Calculated properties

* Ru_Cu in Cu(100) (site depth 5.4 Å): rev-vdW-DF2 signed vertical distance of Ru above the clean slab's top atoms -5.34 Å, Ru displacement from the ideal lattice site 0.02 Å, r(Ru–nearest Cu) 2.56 Å, partial charge on Ru from Bader analysis -0.22 e, largest atomic displacement in the host lattice 0.06 Å
* Ru in place of one Nb atom 1.2 Å below the Si-terminated NbSi2(10-12) surface: rev-vdW-DF2 signed vertical distance of Ru above the clean slab's top atoms -1.42 Å, Ru displacement from the ideal lattice site 0.24 Å, r(Ru–nearest Si) 2.44 Å, partial charge on Ru from Bader analysis -0.69 e, largest atomic displacement in the host lattice 0.16 Å